HSE06 hybrid DFT run on α-Al2O3 in R-3c, No. 167, Cl-H pair (Cl_{O}–H_{i}), charge +1, spin 1/2, about C1 symmetry, nucleus: O with 4 Al at 1.78 to 1.97 Å, 2.09 Å from the atom with the most spin (remark: this charge is never the stable one) finished: ¹⁷O hyperfine coupling (Axx + Ayy + Azz)/3 = -31.4 MHz, axial component of the ¹⁷O hyperfine tensor, (A∥ − A_iso)/2 = -9.37 MHz, oxygen-17 quadrupole coupling constant (QCC) = 2.02 MHz, η = 0.58, site spin magnetisation (Voronoi-cell integration) = 0.050 electrons, s-orbital spin population in the atom's PAW sphere = 0.004 electrons
ωB97X-D3(BJ) run on gaseous SiH2(OEt)2⁺, doublet, cation of: diethoxysilane finished: zero-point vibrational energy (ZPVE) = 4.238 eV
PBE0-D3(BJ)//ωB97X-D3(BJ) run on reaction SiH3(NH2)(g) + e⁻ → SiH3(g) + NH2⁻(g) (remark: not checked against measurements) finished: 0 K thermochemical limit for the reaction = 3.63 eV
scalar-relativistic r2SCAN run on isolated neutral Zn–Ta diatomic system, putative electronic ground state finished: HOMO eigenvalue at an interatomic distance of 0.8 Å = -3.88 eV, HOMO eigenvalue at an interatomic distance of 0.9 Å = -4.37 eV, HOMO eigenvalue at an interatomic distance of 1 Å = -4.45 eV, HOMO eigenvalue at an interatomic distance of 1.1 Å = -4.50 eV, HOMO eigenvalue at an interatomic distance of 1.2 Å = -4.53 eV, HOMO eigenvalue at an interatomic distance of 1.3 Å = -4.54 eV
PBE0-D3(BJ) run on gaseous Mo(OMe)6 finished: smallest Mo-O interatomic distance, central atom to ligand = 1.880 Å, longest molybdenum-oxygen distance from centre to ligand = 1.900 Å, q_IAO of the central Mo = 1.89 e, QTAIM charge on the central Mo = 2.90 e
PBEsol + non-self-consistent spin-orbit coupling on rescaled r2SCAN geometries run on TaAs in I4_1md, No. 109, freestanding 0.52-nm-thick (100)-oriented thin film, 3 ML, T = 300 K, I ∥ [010] (remark: not checked against measurements; very sensitive to the Fermi level) finished: conductance per unit width in the ballistic limit = 1.99 G₀/nm, ballistic conductance per unit cross-sectional area = 0.299 ×10¹⁵ S/m², specific ballistic conductance (G/A) divided by its bulk value = 9.08, electrical conductivity normalized to the bulk value for the same constant relaxation time = 4.19
RPBE//rev-vdW-DF2 run on (011)-oriented IrSi surface in Pnma, No. 62, outer planes as cut: Ir2/Si2/Si2/Ir2 at depths of 0.0/0.8/1.9/2.7 Å, axes: 5.6 × 3.3 × 6.3 Å (remark: not checked against measurements) finished: specific surface energy = 2.2 J m-2
RPBE//rev-vdW-DF2 run on *SiH2F → *SiH2 + *F on the Co/Si-terminated CoSi(100) facet (remark: not checked against measurements) finished: reaction energy relative to isolated adsorbed species, without coadsorbate interactions = 0.34 eV